{"compound": "monoclinic HfO₂", "system": "Hf-site Mn, charge state -1, total spin 2, approximate point group C1", "method": "r2SCAN on HSE06 geometries", "spin population summed over all Hf atoms [electrons]": 0.04, "spin population summed over all Mn atoms [electrons]": 3.79, "spin population summed over all O atoms [electrons]": 0.16}
{"compound": "HfZrO4", "space_group": "Pc", "system": "interstitial N, polar orthorhombic phase, Hf and Zr in alternate (001) planes, charge 0, spin 1/2, about C1 symmetry", "method": "r2SCAN on HSE06 geometries", "spin population summed over all Hf atoms [electrons]": 0.01, "spin population summed over all N atoms [electrons]": 0.68, "spin population summed over all O atoms [electrons]": 0.31, "spin population summed over all Zr atoms [electrons]": 0.00}
{"compound": "HfSiO4", "space_group": "I41/amd", "system": "vacancy of Hf, charge +1, spin 1/2, about C1 symmetry", "method": "DD-PBE0 on HSE06 geometries", "remark": "the state is in doubt", "spin population summed over all Hf atoms [electrons]": -0.01, "spin population summed over all O atoms [electrons]": 1.01, "spin population summed over all Si atoms [electrons]": -0.01}